Simulation summary

Q: What does r²SCAN give for amorphous (SnO2)0.71(In2O3)0.29 (remark: a learned potential made the glass)?
A: The static dielectric constant is 15.3.

Task: estimate the r²SCAN result for amorphous Mg45Fe36Zr19 (remark: a learned potential made the glass).
Answer: density 4.313 g/cm³, mean coordination 12.2, mean bond length 2.962 Å and formation energy 0.140 eV/atom

Q: What does r²SCAN give for amorphous W53Ir30B10N7 (remark: a learned potential made the glass)?
A: The density is 18.28 g/cm³, the mean coordination is 11.3, the mean bond length is 2.711 Å and the formation energy is 0.0535 eV/atom.

Q: What does r2SCAN with HSE06's shift give for amorphous 76.5SiO2·13.6Y2O3·9.9B2O3 (remark: a learned potential made the glass)?
A: The calculated Tauc gap is 6.65 eV and the refractive index at 633 nm is 1.599.